First-principles data

CaGe₃S₄ [Pm, #6], biaxial ε∥ = -2.4%, (010) plane
functional: rVV10
lowest optical phonon at the zone centre (negative if imaginary): 27.52 cm⁻¹

Ge2MnSe4 [R-3m], at 1 GPa
functional: r2SCAN+rVV10
lowest optical phonon at the zone centre (negative if imaginary): 40.06 cm⁻¹

Cu₂NiPbO₄ [P2/m, #10], in the Cu₂NiSnO₄ lattice
functional: PBEsol
lowest optical phonon at the zone centre (negative if imaginary): 39.18 cm⁻¹

Mg2STe [I-42d]
functional: PBEsol
lowest optical phonon at the zone centre (negative if imaginary): 63.40 cm⁻¹
mean lattice thermal conductivity at 300 K: 6.388 W/(m K)
lattice thermal conductivity across the c axis at 300 K: 6.476 W/(m K)
lattice thermal conductivity along the c axis at 300 K: 6.213 W/(m K)
mean lattice thermal conductivity at 300 K with a single isotope of each element: 6.593 W/(m K)

Cd₂MgS₃ [P6₃mc, #186]
functional: PET-OMat-S (machine-learned potential)
lowest optical phonon at the zone centre (negative if imaginary): 28.24 cm⁻¹

NbIrCo₂ [P4/mmm, #123], biaxial ε∥ = +1.6%, (110) plane
functional: HSEsol
lowest optical phonon at the zone centre (negative if imaginary): 150.2 cm⁻¹

Cd₃Hg₂Zn₃S₈ [P3m1, #156], under 3 GPa pressure
functional: r2SCAN
lowest optical phonon at the zone centre (negative if imaginary): 12.52 cm⁻¹

La₅YAu₄Ga₂ [I4mm, #107]
functional: r2SCAN
lowest optical phonon at the zone centre (negative if imaginary): 23.49 cm⁻¹

Zr2TiCu [P4/mmm], +3% biaxial strain in the (100) plane
functional: r2SCAN
lowest optical phonon at the zone centre (negative if imaginary): 106.6 cm⁻¹

SiH₃Br (bromosilane) [Cmc2₁, #36], under 4 GPa pressure
functional: MACE-MPA-0+D3(BJ) (machine-learned potential)
lowest optical phonon at the zone centre (negative if imaginary): 76.42 cm⁻¹

Hg₂Ag₃ [C2/m, #12]
functional: HSE06
lowest optical phonon at the zone centre (negative if imaginary): 59.92 cm⁻¹

SrTiF₆ (strontium hexafluorotitanate) [R-3m, #166]
functional: LDA+U
lowest optical phonon at the zone centre (negative if imaginary): -75.80 cm⁻¹

Ba2ScTaO6 [I4/mmm], on the lattice of Ba2YTaO6
functional: PBEsol
lowest optical phonon at the zone centre (negative if imaginary): 65.95 cm⁻¹

RbAsS₂ [Cc, #9]
functional: r2SCAN
lowest optical phonon at the zone centre (negative if imaginary): 30.73 cm⁻¹
mean electronic relative permittivity: 3.939
long-wavelength refractive index (mean over directions): 1.985

Ca5Ga [P4/mmm]
functional: PBEsol
lowest optical phonon at the zone centre (negative if imaginary): 56.68 cm⁻¹
resistivity from phonons at 300 K (in the basal plane): 20.94 μΩ cm
resistivity from phonons at 300 K (along c): 22.60 μΩ cm
electron-phonon coupling constant λ: 0.166
electrons' mean free path at 300 K: 13.18 nm

Cs₅CuO₂Te [P4/mmm, #123], under 1 GPa pressure
functional: r2SCAN
lowest optical phonon at the zone centre (negative if imaginary): 34.65 cm⁻¹